| Formula | System | Theory | Remark | Result |
|---|---|---|---|---|
| gas-phase CoCl₂ + SiH₃ → CoCl + SiH₃Cl abstraction transition state | triplet path | ωB97X-D3(BJ) | - | length of the Co-Cl bond being cleaved 2.13 Å; MBO(Co–Cl) for the breaking bond 0.74; forming Si–Cl bond length 2.46 Å; BO_Mayer(Si–Cl) of the forming bond 0.49 |
| polar orthorhombic (Pca21) ZrO₂ with Al on 6.25% of the cation sites and compensating vacancies on 1.56% of the O sites | (111) film at 0% biaxial strain, one quasi-random Zr30Al2O63 cell | r²SCAN+rVV10 | not checked against measurements | lattice parameter a 5.264 Å; b lattice parameter 5.045 Å; unit-cell dimension along the c axis 5.059 Å |
| otherwise H-terminated 4H-SiC(0001) | reaction CH3* + H* → CH2* + H2(g) (elimination from an adsorbed fragment; the group's H leaves with the other site's H, and its C atom bonds to that site) at two neighbouring top atoms (Si-CH3 and Si-H), 0.98 nm² cell | transition-state theory on HSE06-D3(BJ)//r²SCAN+rVV10 with a ωB97M-V cluster correction | not checked against measurements | log10 of the barrier-crossing rate constant (k in s⁻¹) at 1100 °C -1.2; log10 of the barrier-crossing rate constant (k in s⁻¹) at 1350 °C 1.1; log10 of the barrier-crossing rate constant (k in s⁻¹) at 1600 °C 2.7 |
| aluminium nitride | substitutional K impurity at the Al site (KAl), charge -2, no free-carrier scattering, 1e20 defects/cm³ | PBEsol (partly with r²SCAN force constants) + T-matrix and Boltzmann transport | the same calculation in r2SCAN missed its lab check on dopants that give free carriers | mean phonon-defect scattering rate τ⁻¹ at 2 THz from the mass perturbation V_M alone 0.028 ns⁻¹; mean phonon-defect scattering rate τ⁻¹ at 3 THz from the mass perturbation V_M alone 0.16 ns⁻¹; mean phonon-defect scattering rate τ⁻¹ at 4 THz from the mass perturbation V_M alone 0.61 ns⁻¹; mean phonon-defect scattering rate τ⁻¹ at 6 THz from the mass perturbation V_M alone 6.8 ns⁻¹; mean phonon-defect scattering rate τ⁻¹ at 8 THz from the mass perturbation V_M alone 17 ns⁻¹; mean phonon-defect scattering rate τ⁻¹ at 12 THz from the mass perturbation V_M alone 15 ns⁻¹ |
| amorphous SiO2 with one OH group to six Si (modelled as Si36O75H6) | reaction Si-OH + H2 → Si-H + H2O of one molecule with one Si-OH bond, mean over 3 typical bonds | r²SCAN+rVV10 | barely checked against measurements; the glass is a bond-switching model; probably about 0.2 eV too low, to judge by coupled cluster on molecules | transition state energy E_TS (referenced to the free gas and pristine glass) 2.31 eV; transition-state energy above the molecule's lowest state beside the bond 2.29 eV |
| non-crystalline InGaZnO₄ formed by cooling at 270 kelvin per picosecond | Ga atom (neighbours O at 1.83, 1.86 and 1.87 Å; H at 1.60 Å; nearest metal In at 3.25 Å; 1.6 Å from the defect) at an O vacancy holding one H (charge -1; as H on metal; the missing O was bonded to 2 In, 1 Ga and 1 Zn; nearest metals Zn at 1.8 Å, In at 1.8 Å, Ga at 1.9 Å, In at 2.7 Å and Ga at 3.3 Å) | LAK ΔSCF on r²SCAN geometries | not checked against measurements; a learned potential made the glass; it may ionize in a larger cell; metals trap two of the electrons, and in HSE06 such forms are almost never as stable as charge +1; includes a lasting rearrangement of the glass; without the cell's charged background, about 0.2 eV higher per unit of positive charge | gallium 2p core-level binding energy minus its mean value in the film without defects 0.00 eV |
| one magnesium atom on an unsupported 1T-phase SnS₂ monolayer with one sulfur vacancy on the upper side | where it lands from below | r²SCAN+rVV10 | - | net atomic charge of Mg from Bader analysis 1.67 e; Hirshfeld spin moment of Mg 0.00 μB; total magnetization 0 μB; nearest-neighbor Mg–S distance 2.33 Å; nearest-neighbor Mg–Sn distance 2.98 Å |
| model native oxide of Cu: Cu₂O(100), bridging OH coverage 5.6 per nm² | reaction AcOH → OAc* + H* (by O-H scission; AcOH = acetic acid), 1.43 nm² cell, gas at 10 Pa | transition-state theory on r²SCAN+rVV10 | this method missed its lab check on sticking probabilities; the product can fall back, so it assumes a further step that takes 1 s; with estimated vibrations | common logarithm of the net per-site reaction rate in s⁻¹ at 150 °C, competition from other reactions ignored -6.5; common logarithm of the net per-site reaction rate in s⁻¹ at 250 °C, competition from other reactions ignored -7.9; common logarithm of the net per-site reaction rate in s⁻¹ at 350 °C, competition from other reactions ignored -8.8; common logarithm of the net per-site reaction rate in s⁻¹ at 450 °C, competition from other reactions ignored -9.5 |
| single Co atom on freestanding 1H-WS₂ monolayer with an S divacancy formed by removing the top and bottom S atoms of one column | - | HSE06+rVV10 on r²SCAN+rVV10 geometries | not checked against measurements | trans-sheet penetration energy barrier measured from the as-landed position 3.13 eV |
| Mo(110), with half a layer of O in threefold hollows (2×1) | C atom (bonded to 3 H and C; one of 3 alike) of intact adsorbed tBuCOOH, coverage 0.89 per nm² | PBEsol ΔSCF on r²SCAN+rVV10 geometries | not checked against measurements; the hole is probably overscreened in this small cell; a charge-transfer final state, so the main line may lie higher | core-level C 1s binding-energy shift (relative to C bonded to 3 H and C in gaseous tBuCOOH, after adding the adsorbate-free surface's work function) -0.02 eV |
| substitutional F on the O site in amorphous In-Zn-O (In:Zn = 2:1) | at an O site originally bonded to In at 2.11 Å, In at 2.14 Å, In at 2.16 Å, Zn at 2.39 Å, Fermi level at the conduction band minimum, against ½F2 and ½O2 | HSE06 | a learned potential made the glass; not checked against measurements; one site in one model | E^f (q = +1) -2.08 eV |
| one manganese atom on an unsupported 1T-phase PtS₂ monolayer with one sulfur vacancy on the upper side | where it lands from above | r²SCAN+rVV10 | this method missed its lab check | height above the mid-plane of the sheet 1.34 Å |